Calculated properties

Q: What does r²SCAN give for ZrO₂ (zirconium dioxide) (Pbcn)?
A: The theoretical electronic band gap is 4.9 eV.
Experimentally, ZrO2 (phase not stated) has a band gap of 5.8 eV (gate oxide).